PET-MAD-S 1.6 (machine-learned potential) run on wurtzite MgTe in P63mc, +1.6% biaxial strain in the (11-20) plane finished: ΔE vs. the undeformed cell = 3.020 meV/atom, avg. in-plane stress (+ = tension) = 0.868 GPa
SCAN run on CdGeS2 in I4/mcm, +2.25% uniaxial strain along [001] (remark: doubtful: it includes the strain energy of another functional's geometry) finished: ΔE vs. the undeformed cell = 5.616 meV/atom
r²SCAN run on ZrMoC2 in P4/mmm, +0.75% biaxial strain in the (001) plane (remark: doubtful) finished: ΔE vs. the undeformed cell = 2.504 meV/atom
LDA run on ordered GeS0.25Se0.75 in Pm, -1% biaxial strain in the (001) plane finished: ΔE vs. the undeformed cell = 1.617 meV/atom, avg. in-plane stress (+ = tension) = -1.239 GPa
r²SCAN run on Sc4AlN5 in Immm, +4.5% biaxial strain in the (001) plane, other dimensions held finished: ΔE vs. the undeformed cell = 68.35 meV/atom, avg. in-plane stress (+ = tension) = 20.46 GPa
rSCAN run on PdAuSn8 in C222, -0.8% biaxial strain in the (010) plane (remark: doubtful) finished: ΔE vs. the undeformed cell = 0.931 meV/atom
PBE run on Lu in P63/mmc, -0.75% uniaxial strain along [0001] (remark: doubtful) finished: ΔE vs. the undeformed cell = 0.659 meV/atom
vdW-DF-cx run on vacancy-ordered double perovskite Cs2SnCl6 in Fm-3m, -1.2% biaxial strain in the (001) plane finished: ΔE vs. the undeformed cell = 0.509 meV/atom, avg. in-plane stress (+ = tension) = -0.247 GPa